RPBE on r²SCAN geometries run on WSi2 [I4/mmm], Mg on Si's site (remark: not checked against measurements; may not be converged with the cell's size) finished: solution energy (against bulk Mg and bulk Si) = 1.17 eV
optB86b-vdW on r²SCAN geometries run on Nb2N [P-31m], W on Nb's site (remark: not checked against measurements) finished: solution energy (against bulk W and bulk Nb) = 1.22 eV
PBEsol on rescaled r²SCAN geometries run on CuAl2 [I4/mcm, No. 140], hydrogen at an interstitial site (H(i)), minimum-energy configuration, H uptake from H2 gas (remark: not checked against measurements) finished: solution energy (without zero-point energy) = 0.32 eV, solution energy (with zero-point energy from r2SCAN) = 0.38 eV
optB86b-vdW on r²SCAN geometries run on TiSi2 [Fddd], interstitial Ta (remark: not checked against measurements; a lower, disordered structure isn't counted; it pushes an atom of Ti off its site) finished: solution energy (against bulk Ta) = 2.81 eV